Simulation summary

r2SCAN predicts that orthorhombic ordered Sn0.5Si1.5GeC in Pmm2 has an E_form of 0.30 eV per atom.
PBE gives InGaSb2 in P3m1 an E_form of -0.10 eV per atom.
rev-vdW-DF2 gives hexagonal SnReSe4 in P-6m2 an E_form of -0.04 eV per atom.
optB88-vdW predicts that orthorhombic ordered Sc0.75In0.25N in Pmmm (remark: doubtful: it includes the strain energy of another functional's geometry) has an E_form of -1.80 eV per atom.
PBE predicts that DyNi10Si2 in P4/nmm has an E_form of -0.44 eV per atom.
MACE-MPA-0 (machine-learned potential) predicts that tetragonal SnMgO2 in P4mm (remark: doubtful: it includes the strain energy of another functional's geometry) has an E_form of -1.93 eV per atom.
PBEsol gives RhCo in P-6m2 an E_form of 0.07 eV per atom.
PBEsol gives rhombohedral Ge7C5 in R3 an E_form of 0.54 eV per atom.